an extra La atom in amorphous SiO2 of low density (charge 0, mean over cells' lowest sites) was studied in r2SCAN (remark: this method missed its lab check; the glass is a bond-switching model), where its nearest-neighbor distance of La equals 2.16 Å.